DFT results

According to r²SCAN, CuMgSTe (Cc, no. 9) (remark: doubtful: it includes the strain energy of another functional's geometry) has an energy of mixing from Cu2STe and Mg2STe in the I-42d structure of 111.9 meV/atom.